| formula | symmetry | case | method | volume [Å³/atom] |
|---|---|---|---|---|
| Zr2TiAl3 | P4/mmm | - | r²SCAN | 18.2 |
| GaAlSb₂ | P-4m2, tetragonal | - | HSE06+D3 | 27.9 |
| In₃GaP₄ | I-42m, tetragonal | - | r²SCAN | 24.2 |
| MnCo₂Ga₈ | Cmmm, orthorhombic | - | r²SCAN | 16.2 |
| Ca₇Zn₂₄GeO₃₂ | P1, triclinic | NSP calculation | B3LYP | 13.5 |
| Cu₂CdSiTe₂S₂ | C2, monoclinic | - | r²SCAN | 23.2 |
| skutterudite BaPt₄Ge₁₂ | - | - | r²SCAN+rVV10 | 19.3 |
| Bi₂W₃O₁₀(TeO₃)₂ | C2/c, monoclinic | - | r²SCAN | 13.9 |